First-principles data

According to Meep, on PBEsol, Nb5Ta2BaO9 in P4/mmm, No. 123 (gap: HSE06, wavelength: 248, period: 100, width: 30, height: 150) has a 248 nm extinction ratio as a wire-grid polarizer of 29.5 dB and a transmittance of the wire-grid polariser at a wavelength of 248 nm of 45 %. At the rev-vdW-DF2 level, Mg2LiSbP in P2_1, No. 4 shows a volume of 22 Å³/atom. According to r2SCAN, BiYCs2 in Cmcm, No. 63 has a calculated band gap of 0.0 eV. According to r2SCAN+rVV10, SnCd3Hg3TlAs3Se12 in R3, No. 146 has a G of 10 GPa and a Young modulus of 26 GPa. At the r2SCAN+rVV10 level, a (11-20)-oriented surface of In7YN8 in P3m1, No. 156 shows a specific surface energy of 1.7 J m-2. According to HSE06, on the structure from r2SCAN+U, of the electrons alone, at long wavelengths, h-gadolinium orthoferrite has a birefringence of 0.080 and an index of refraction of 2.142. At the r2SCAN level, BeHf4B7 in P-6m2, No. 187 shows a G of 241 GPa and a Young modulus of 541 GPa. At the HSE06 level, CaBiO3 in R3 shows a calculated band gap of 1.8 eV. At the r2SCAN level, VNbO4 in I4_1md, No. 109 shows a volume of 11 Å³/atom. At the r2SCAN+rVV10 level, Li2Ge2TeSe2 in R-3m, No. 166 shows a magnetic moment per atom of 0.0 μ_B/atom. According to HSE06, MgKBr3 in Pnma, No. 62 has a calculated smallest direct band-gap energy E_g,dir of 5.23 eV. According to r2SCAN, SnGa2Ir2Li in P6_3/mmc, No. 194 has an E_f of -0.4 eV atom⁻¹. According to Boltzmann equation in r2SCAN+U, KFePtO4 in P2/m (temperature: 300) has an average frequency-normalised phonon broadening at room temperature at the r2SCAN+U level of 1.9 % and a wave-like tunneling fraction of the lattice thermal conductivity at room temperature from the Boltzmann transport equation with r2SCAN+U of 1.81 %. At the HSE06 level, silicon carbide in P4_2/mnm, No. 136 shows a calculated band gap of 3.0 eV. In the lab, SiC (hexagonal, P63mc) shows a band gap of 3.26 eV. At the r2SCAN level, WReB in Ima2 shows a G of 185 GPa and a Young modulus of 477 GPa. At the r2SCAN+rVV10 with independent particles and HSE06's gap, at long wavelengths level, CdHg2SeS2 in Cmc2_1, No. 36 shows an independent-particle birefringence Δn in the long-wavelength limit of 0.012 and an independent-particle refractive index in the long-wavelength limit of 2.78. According to r2SCAN+rVV10, VMg3S4 in Pm-3m, No. 221 (temperature: 300) has a relative weight of four-phonon processes in the scattering of heat-conducting phonons at room temperature (r2SCAN Boltzmann transport) of 13.3 % and a Λ_50 at room temperature (phonon BTE, r2SCAN) of 56.1 nm. At the r2SCANh level, KBiI3O10H in P-1, No. 2 shows an E_f of -0.7 eV atom⁻¹. At the r2SCAN, of the electrons alone, at long wavelengths level, NbTiBaKO6 in R3m, No. 160 shows a birefringence of 0.104 and an index of refraction of 2.260. At the r2SCAN level, a (110)-oriented surface of gallium monoxide in Imm2, No. 44 shows a VBM depth below vacuum of 5.8 eV. According to HSEsol, Au3AgI4 in C2, No. 5 has a magnetic moment per atom of 0.0 μ_B/atom. According to r2SCAN+rVV10, a (213)-oriented surface of Al2MgSc in I4/mmm, No. 139 has a work function of 3.8 eV. At the Boltzmann equation in r2SCAN+U level, ZnMo2F8 in P-1 (temperature: 300) shows an average frequency-normalised phonon broadening at room temperature at the r2SCAN+U level of 3.6 % and a wave-like tunneling fraction of the lattice thermal conductivity at room temperature from the Boltzmann transport equation with r2SCAN+U of 10.62 %. According to r2SCAN+rVV10, Ta2AcO6 in Cmmm, No. 65 has a theoretical density of 8.94 g/cm³, a cohesive energy of the solid of 7.51 eV atom⁻¹ and a density of states at the Fermi level of 0.22 per eV per atom.